Calculated properties

Within r²SCAN+rVV10, NaCa2AcS4 (P2/m) is found to have a mean Na Bader volume of 9.5 Å^3, a mean Ca Bader volume of 13.5 Å^3, a mean Ac Bader volume of 24.2 Å^3 and a mean S Bader volume of 34.4 Å^3.

Within r2SCAN, NH4YbP2O7 (P21/c) is found to have a mean N Bader volume of 15.8 Å^3, a mean H Bader volume of 2.7 Å^3, a mean Yb Bader volume of 12.4 Å^3, a mean P Bader volume of 2.8 Å^3 and a mean O Bader volume of 17.0 Å^3.

Y2CrPt3Ge4 (P-4m2) was studied in r2SCAN, where its mean Y Bader volume equals 15.5 Å^3, its mean Cr Bader volume equals 12.7 Å^3, its mean Pt Bader volume equals 23.9 Å^3 and its mean Ge Bader volume equals 16.8 Å^3.

ScMg2Cu9 (R-3m) was studied in r2SCAN, where its mean Sc Bader volume equals 11.8 Å^3, its mean Mg Bader volume equals 6.2 Å^3 and its mean Cu Bader volume equals 15.7 Å^3.

Within r2SCAN, Pb2ZrTiO6 (Cm) is found to have a mean Pb Bader volume of 20.6 Å^3, a mean Zr Bader volume of 10.0 Å^3, a mean Ti Bader volume of 7.3 Å^3 and a mean O Bader volume of 13.3 Å^3.

Within r²SCAN+rVV10, C5HN7 (P21/c) is found to have a mean C Bader volume of 8.3 Å^3, a mean H Bader volume of 2.2 Å^3 and a mean N Bader volume of 16.8 Å^3.

Within r2SCAN, SrBe6ON4 (C2/c) is found to have a mean Sr Bader volume of 16.3 Å^3, a mean Be Bader volume of 1.4 Å^3, a mean O Bader volume of 14.1 Å^3 and a mean N Bader volume of 15.2 Å^3.

MgMnSi4O10 (P4/ncc) was studied in r²SCAN+U, where its mean Mg Bader volume equals 5.2 Å^3, its mean Mn Bader volume equals 13.4 Å^3, its mean Si Bader volume equals 2.7 Å^3 and its mean O Bader volume equals 16.5 Å^3.

MgGa5 (Cm) was studied in r2SCAN, where its mean Mg Bader volume equals 6.6 Å^3 and its mean Ga Bader volume equals 20.5 Å^3.

CaPd4As2 (Cmmm) was studied in r2SCAN, where its mean Ca Bader volume equals 13.7 Å^3, its mean Pd Bader volume equals 18.3 Å^3 and its mean As Bader volume equals 18.7 Å^3.

SrHfS3 (R-3) was studied in r²SCAN+rVV10, where its mean Sr Bader volume equals 19.4 Å^3, its mean Hf Bader volume equals 12.5 Å^3 and its mean S Bader volume equals 31.1 Å^3.

Within r²SCAN+rVV10, CsRbTiSe2S (C2/m) is found to have a mean Cs Bader volume of 39.9 Å^3, a mean Rb Bader volume of 29.3 Å^3, a mean Ti Bader volume of 10.9 Å^3, a mean Se Bader volume of 43.0 Å^3 and a mean S Bader volume of 40.0 Å^3.